First-principles data

## NaAuPbTe2 (P-1), substitutional tin on the lead site, site fraction 1/6
r2SCAN results
a: 4.977 Å
b-axis length: 7.943 Å
unit cell dimension c: 8.311 Å
doped-site bond distance d_avg, averaged over the 6 nearest neighbours: 3.276 Å
lattice volume change on a per-atom basis: -0.433 %

## BaMgPdAl (R3m), Ge substituting for Al, 1 in 8
r2SCAN results
a: 4.508 Å
unit cell dimension c: 18.52 Å
doped-site bond distance d_avg, averaged over the 6 nearest neighbours: 2.743 Å
lattice volume change on a per-atom basis: -0.622 %

## RhNiAl2, (110)-oriented film, ≈12-Å-thick layer
PBEsol results
a: 4.142 Å
b-axis length: 5.857 Å
mean nearest-neighbour distance: 2.486 Å
distance between the outermost atomic planes: 10.54 Å

## Mg3VO4 (P2/c)
r2SCAN results
a: 5.200 Å
b-axis length: 5.987 Å
unit cell dimension c: 5.143 Å

## Y2Ni2Al (Immm)
r2SCAN results
a: 4.167 Å
b-axis length: 5.382 Å
unit cell dimension c: 8.325 Å
density: 5.731 g/cm3
mean nearest-neighbour distance: 2.658 Å
average nearest-neighbor distance around Al (CN = 4): 2.527 Å

## Nb3MoAl2C2 (P3m1)
r2SCAN results
a: 3.090 Å
unit cell dimension c: 13.76 Å
density: 6.606 g/cm3
mean nearest-neighbour distance: 2.324 Å
shortest interatomic distance: 2.115 Å

## MgNb2C (Cm)
r2SCAN results
a: 5.445 Å
b-axis length: 3.144 Å
unit cell dimension c: 7.705 Å
density: 5.754 g/cm3
mean nearest-neighbour distance: 2.412 Å
average nearest-neighbor distance around Mg (CN = 12): 3.133 Å

## Y4PtGa12 (Im-3m), substitutional aluminum on the gallium site (9-fold site), site fraction 1/24
r2SCAN results
a: 8.574 Å
doped-site bond distance d_avg, averaged over the 9 nearest neighbours: 2.873 Å
lattice volume change on a per-atom basis: 0.067 %